Calculated properties

NbZr2CrN4 (I-4m2), spins antiparallel between neighbouring (110) planes
functional: DFT-PBEsol
density of electronic states g(E) within roughly 0.4 eV on either side of the Fermi level: 0.516 states/eV per atom
largest atomic spin magnetic moment: 2.472 μ_B
energy relative to the FM-initialized state: 185.4 meV per Cr atom

PtIrNi2Al4 (Amm2)
functional: DFT-PBEsol
density of electronic states g(E) within roughly 0.2 eV on either side of the Fermi level: 0.356 states/eV per atom